According to DFT (PBE), tetragonal intermetallic Ta3W2Pt5 (P4/mmm) (-2.25% biaxial strain in the (001) plane) has a density of states within about 0.2 eV of the Fermi level of 0.662 states/eV per atom, an energy relative to the unstrained cell of 23.74 meV/atom and a mean in-plane stress, positive in tension of -11.01 GPa.

At the r2SCAN+rVV10 level, PdSi (P213) shows a density of states within about 0.2 eV of the Fermi level of 0.294 states/eV per atom.

According to SCAN, tetragonal intermetallic Mn3Co3Sn2 (P4mm) (remark: not the ground state) has a density of states within about 0.2 eV of the Fermi level of 0.787 states/eV per atom, a spin polarisation near the Fermi level of -45.45 % and a largest spin moment on one atom of 3.256 μB.

At the PW91 level, CoCuGaSb (Pmc21) (+2% biaxial strain in the (001) plane, other dimensions held) shows a density of states within about 0.2 eV of the Fermi level of 0.372 states/eV per atom.